Computed values

When the triclinic AlPt9 (10-2) surface (P-1) is calculated with r²SCAN, the non-dissociative H2O adsorption energy with the r2SCAN functional is -0.77 eV.
We ran r²SCAN on monoclinic Cu4AcLa (C2/m) and found that its volume per atom is 21.6 Å³ per atom.
We ran r²SCAN on tetragonal MnCr8 (I4/mmm) and found that its ΔE_f is 0.02 eV/atom.
We ran r²SCAN on the (10-13) surface of BaAuSi (P63/mmc) and found that its workfunction is 2.75 eV.
When tetragonal In2Mn6C3 (P4_2/m) is calculated with r²SCAN, the volume per atom is 12.8 Å³ per atom.
When trigonal Zn2SrAs2 (P-3m1) is calculated with r²SCAN, the ΔE_f is -0.82 eV/atom.
We ran r²SCAN on FeNi6Si (Fm-3m) and found that its mass density is 8.50 g/cm3, its ΔE vs. competing phases is 31 meV atom⁻¹, its cohesive energy of the solid is 4.91 eV/atom and its DOS at E_F is 0.65 per eV per atom.
We ran r2SCAN+rVV10 on the orthorhombic Ga5As3S3 (010) surface (Pna2_1) and found that its valence band maximum below the vacuum level is 5.92 eV.
We ran r2SCAN+rVV10 on CaCdPd2Sn4O12 (Pmmm) and found that its ΔE_f is -1.77 eV/atom.
When tetragonal ThY2SiON4 (I4/mcm) is calculated with HSEsol, the volume per atom is 12.0 Å³ per atom.
When Be3Zr2O7 (P-421m) is calculated with r²SCAN, the K_0 is 200 GPa.
We ran r2SCAN+rVV10 on LiGdHg10Se4S8 (P1) and found that its K_0 is 36 GPa.
When Pb2MgZn7Sn2O8 (P1) is calculated with r2SCAN+rVV10, the K_0 is 76 GPa.
We ran r²SCAN on hexagonal Ti3HfN4 (P6_3/mmc) and found that its calculated energy gap is 0.00 eV.
When orthorhombic Sc3TlO5 (Pnma) is calculated with HSE, the calculated energy gap is 3.56 eV.
When interstitial H in rhombohedral Ge3Ir2Te3 (R-3) is calculated with the study of a defect (r2SCAN, against HSE06's band edges), the ΔE_f of the defect at midgap under optimal growth conditions for its formation is 1.20 eV.